Simulation summary

Task: estimate the transition-state theory on optB88-vdW//r2SCAN+rVV10 result for (cyclopentadienyl)tris(dimethylamido)hafnium adsorbed on a full inhibitor layer of butyltrihydroxysilane (bound by Si(nBu)(OH)3 → SiC4H11O3* + ½ H2; 5.4 per nm²), less one molecule per cell, on clean W(110) (1.48 nm² cell, gas at 10 Pa) (remark: not checked against measurements; the reference layer relaxed to a lower form; with estimated vibrations).
Answer: log10(equilibrium coverage) of the molecularly adsorbed species at 250 °C, as a fraction of sites and with reactions neglected -6.7

Task: estimate the r2SCAN+rVV10 result for the reaction CHO2* + H2O → HCOOH + OH* at a full inhibitor layer of HCOOH (bound by HCOOH + OH* → CHO2* + H2O; 6.7 per nm²) on a-HfO₂ (6.7 OH/nm²) (1.19 nm² cell) (remark: an unconfirmed saddle; one patch of a glass that a learned potential made).
Answer: QTAIM charge of the reacting H atom at the transition state 0.64 e

Q: What does r2SCAN+rVV10 give for the reaction [C6H6N]* + GaCl3 → Cl* + [C6H6N]GaCl2 at a full inhibitor layer of aniline (bound by aniline + OH* → C6H6N* + H2O; 4.5 per nm²) on a-Al₂O₃ (7.2 OH/nm²) (1.11 nm² cell) (remark: not checked against measurements; one patch of a glass that a learned potential made; the slab has a lower form)?
A: The ΔE, separated reactants → separated products is 0.26 eV.

Task: estimate the transition-state theory on optB88-vdW//r2SCAN+rVV10 result for the reaction [CH3O3S]* + Hf(NMe2)4 → NMe2* + [CH3O3S]Hf(NMe2)3* (Hf(NMe2)4 = tetrakis(dimethylamido)hafnium) at a full inhibitor layer of methanesulfonic acid (bound by MeSO3H → CH3SO3* + ½ H2; 5.4 per nm²) on clean Cu(111) (1.48 nm² cell, gas at 10 Pa) (remark: not checked against measurements; a lower path may exist; an inhibitor lifts off the surface, over an unknown barrier; from a constrained structure, not a true saddle; includes a rearrangement of the surface; other bonds change too; the reference layer relaxed to a lower form; the top may be a constrained point on the way into the layer; with estimated vibrations).
Answer: common logarithm of the forward reaction rate coefficient (per second, from the adsorbed state) at 250 °C 3.1

Q: What does rev-vdW-DF2//r2SCAN+rVV10 give for the reaction [C2H5S]* + Ru(tmm)(CO)3 → [C2H5S]Ru(tmm)(CO)2* + CO (Ru(tmm)(CO)3 = tricarbonyl(trimethylenemethane)ruthenium) at a full inhibitor layer of diethyl sulfide (bound by Et2S → C2H5S* + C2H5*; 2.2 per nm²) on pristine (100) surface of TiN (1.78 nm² cell) (remark: not checked against measurements; a higher saddle may lie on the way; an unconfirmed saddle; its electronic state is in doubt)?
A: The E_a from the adsorbed state is 1.80 eV.

Q: What does transition-state theory on rev-vdW-DF2//r2SCAN+rVV10 give for trimethylgallium adsorbed on a full inhibitor layer of (dimethylamino)trimethylsilane (bound by SiMe3(NMe2) + H* → SiC3H9* + C2H7N; 2.8 per nm²) on a-SiO₂ (4.1 OH/nm²) (1.45 nm² cell) (remark: not checked against measurements; one patch of a glass that a learned potential made; the slab has a lower form; with estimated vibrations)?
A: The log10 of the molecular desorption rate constant in s⁻¹ at 150 °C is 12.7.

Q: What does transition-state theory on rev-vdW-DF2//r2SCAN+rVV10 give for the reaction Ru(EtCp)2 → Ru(EtCp)* + EtCp* (opening one of the surface's Si-N bonds; Ru(EtCp)2 = bis(ethylcyclopentadienyl)ruthenium) on non-crystalline Si₃N₄ with areal densities of 4.3 F and 4.3 NH per square nanometre (1.16 nm² cell, gas at 10 Pa) (remark: this method missed its lab check on sticking probabilities; crowded by its periodic images; its edge-sharing tetrahedra may be unusually reactive; one patch of a glass that a learned potential made; the product can fall back, so it assumes a further step that takes 1 s; the slab has a lower form; with estimated vibrations)?
A: The log10(r_net / s⁻¹) per site at 150 °C, competing reactions neglected is -34.5, the log10(r_net / s⁻¹) per site at 250 °C, competing reactions neglected is -30.5, the log10(r_net / s⁻¹) per site at 350 °C, competing reactions neglected is -27.8 and the log10(r_net / s⁻¹) per site at 450 °C, competing reactions neglected is -25.8.

Q: What does transition-state theory on r2SCAN+rVV10 (no better than guessing on published processes) give for the initial uptake of bis(acetylacetonato)dicarbonylruthenium with no inhibitor on clean molybdenum (110) versus OH-terminated amorphous SiO₂ (4.1 OH/nm²) (precursor at 10 Pa) (remark: this method missed its lab check on sticking probabilities; first steps on ideal surfaces, not a film's selectivity; one patch of a glass that a learned potential made; the limits are for a further step that takes 1 s or no time; the slab has a lower form; this approach missed its lab check on selectivity; uptake on Mo(110) may be too high; uptake on SiO2 is rough)?
A: The lower limit of log10 of the uptake-rate ratio Mo(110)/SiO₂ at 150 °C is 5.9 and the upper limit of the log10 uptake-rate ratio Mo(110)/SiO₂ at 150 °C is 11.0.

Q: What does optB88-vdW//r2SCAN+rVV10 give for the reaction MoF6 → MoF6* (between the inhibitors) at a full inhibitor layer of trimethoxy(propyl)silane (bound by Si(nPr)(OMe)3 → SiC5H13O2* + CH2O* + ½ H2; 2.0 per nm²) on bare Mo(110) (1.54 nm² cell) (remark: not checked against measurements; other bonds change too)?
A: The E(adsorbed products) − E(separated reactants) is -3.51 eV.

Q: What does optB88-vdW//r2SCAN+rVV10 give for the reaction Ni(dmap)2 → C10H23N2NiO2* + H* (by C-H scission; Ni(dmap)2 = bis(1-dimethylamino-2-propoxo)nickel) on bare Ru(0001) (1.57 nm² cell) (remark: r2SCAN+rVV10 missed its lab check on barriers; the adsorbed molecule has a nearly broken bond)?
A: The E_a from the adsorbed state is 0.57 eV.

Task: estimate the optB88-vdW//r2SCAN+rVV10 result for the reaction Si-H* + Hf(NEtMe)4 → Si-Hf(NEtMe)3* + HNEtMe (Hf(NEtMe)4 = tetrakis(ethylmethylamido)hafnium) on 2×1 reconstruction of Si(100) with one OH and one H coadsorbed on each dimer and OH at the same end of every dimer in a row (1.18 nm² cell) (remark: r2SCAN+rVV10 missed its lab check on barriers; crowded by its periodic images).
Answer: E_a from the adsorbed state 1.07 eV and saddle-point energy relative to the isolated reactants -0.43 eV

Q: What does optB88-vdW//r2SCAN+rVV10 give for the reaction C4H9S* + H2O → BuSH + OH* at a full inhibitor layer of butanethiol (bound by BuSH → C4H9S* + ½ H2; 5.4 per nm²) on clean Pt(111) (1.67 nm² cell) (remark: r2SCAN+rVV10 missed its lab check on layers' densities and losses; the reference surface relaxed to a lower form)?
A: The E_a from the adsorbed state is 1.81 eV, the saddle-point energy relative to the isolated reactants is 1.59 eV, the E(adsorbed products) − E(separated reactants) is 1.56 eV, the ΔE, separated reactants → separated products is 1.98 eV and the ΔE_des (gaseous product) is 0.42 eV.

Q: What does rev-vdW-DF2//r2SCAN+rVV10 give for the reaction MoF6 → MoF5* + F* on GaN(0001) with 75% of the surface Ga atoms bearing OH and 25% bearing H₂O (1.05 nm² cell) (remark: r2SCAN+rVV10 missed its lab check on barriers; includes a surface proton's move; other bonds change too; the polar slab has an unscreened field; the saddle may be that of another motion; the slab has a lower form)?
A: The E_a from the adsorbed state is 1.20 eV.

Q: What does transition-state theory on optB88-vdW//r2SCAN+rVV10 give for the reaction [C6H5N]H* + Hf(NMe2)4 → [C6H5N]Hf(NMe2)3* + HNMe2 (Hf(NMe2)4 = tetrakis(dimethylamido)hafnium) at a full inhibitor layer of aniline (bound by aniline → C6H6N* + H*; 2.7 per nm²), less one molecule per cell, on clean (010) surface of orthorhombic NiSi (Pnma, b < a and b < c) (1.13 nm² cell, gas at 10 Pa) (remark: not checked against measurements; the slab has a lower form; with estimated vibrations)?
A: The log10(r_net / s⁻¹) per site at 150 °C, competing reactions neglected is 0.9, the log10(r_net / s⁻¹) per site at 250 °C, competing reactions neglected is -0.5 and the log10(r_net / s⁻¹) per site at 350 °C, competing reactions neglected is -1.5.

Q: What does optB88-vdW//r2SCAN+rVV10 give for bis(ethylbenzene)molybdenum adsorbed on bare C54-phase TiSi₂(001) (1.57 nm² cell) (remark: not checked against measurements; a structure isn't fully relaxed; the adsorbed molecule has a nearly broken bond; the slab has a lower form)?
A: The molecular ΔE_ads (negative for binding) is -2.68 eV.

Q: What does optB88-vdW//r2SCAN+rVV10 give for the reaction O-H* + HfCl4 → O-HfCl3* + HCl at a full inhibitor layer of butanethiol (bound by BuSH + OH* → C4H9S* + H2O; 5.8 per nm²) on hydroxylated hexagonal La₂O₃(0001) (10.0 OH/nm²) (1.20 nm² cell) (remark: not checked against measurements; a higher saddle may lie on the way; from a constrained structure, not a true saddle; other bonds change too; the slab has a lower form; the surface has many forms, and lower ones may exist)?
A: The saddle-point energy relative to the isolated reactants is 1.82 eV, the E_a from the adsorbed state is 2.29 eV and the E_TS(inhibited) − E_TS(uninhibited), each at its best site is 4.13 eV.